rev-vdW-DF2 gives orthorhombic GaCu$_{3}$La$_{2}$ in Fmmm, #69 a density of states within about 0.4 eV of the Fermi energy of 0.859 states/eV per atom.
TM gives the (001) surface of monoclinic ordered In$_{0.5}$Ga$_{0.5}$AlO$_{3}$ in C2/c, #15 (7.8 Å thick layer) a calculated energy gap of 1.44 eV.
r²SCAN+D3(BJ) predicts that Sb$_\text{Se}$ in tetragonal BeSe in P4/nmm, #129 (on 1 of 16 sublattice sites) has a substitutional energy of 3.42 eV.
MACE-MPA-0 (machine-learned potential) gives monoclinic Al$_{5}$Co$_{2}$Ti$_{4}$ in P2/m, #10 a G$_{VRH}$ of 56.52 GPa, a VRH Young's modulus of 146.8 GPa, a Poisson's ratio ν$_{H}$ in the Hill approximation of 0.299, a polycrystalline longitudinal elastic wave velocity v$_{l}$ of 6.663 km s⁻¹, a polycrystalline shear wave velocity of 3.568 km s⁻¹ and a Debye temperature from elastic constants of 479.9 K.
r2SCAN meta-GGA gives monoclinic IrK$_{2}$Br$_{6}$ in C2/m, #12 a volume per atom of 30.5 Å^3/atom.
MACE-MPA-0 (machine-learned potential) gives rhombohedral Cu$_{6}$Pt in R$\bar{3}$, #148 a volume per atom of 12.6 Å^3/atom.
r2SCAN meta-GGA predicts that MoWNi4Si6 in Pm has a density of states within about 0.4 eV of the Fermi energy of 0.241 states/eV per atom and a ΔH$_{mix}$ relative to MoNi$_{2}$Si$_{3}$ (Pmc21) and WNi$_{2}$Si$_{3}$ (Pmc21) of -0.165 meV per atom.
DFT (PBEsol) gives the (100) surface of tetragonal Y$_{2}$CaAs$_{2}$ in P4/mbm, #127 (7.8 Å thick layer) a work function of 3.34 eV.
HISS predicts that the (010) surface of orthorhombic GeS$_{2}$ in Fdd2, #43 (20.7 Å thick layer) (remark: doubtful: it includes the strain energy of another functional's geometry) has a surface energy of 0.29 J/m².
HSE06 hybrid DFT gives the (010) surface of orthorhombic AlGa$_{2}$Mg$_{3}$ in Ibam, #72 (7.1 Å thick layer) a density of states within about 0.2 eV of the Fermi energy of 0.379 states/eV per atom.
DFT-LDA predicts that orthorhombic Ga$_{2}$Na$_{2}$GeSe$_{6}$ in Fdd2, #43 has a calculated widest DOS gap near the Fermi level E$_{F}$ of 1.596 eV and a calculated gap between the highest occupied and lowest unoccupied levels of 1.596 eV.
HSE06 hybrid DFT predicts that monoclinic ordered Cd$_{0.6}$Hg$_{0.4}$Se$_{0.4}$Te$_{0.6}$ in Cm, #8 has a calculated energy gap of 0.71 eV.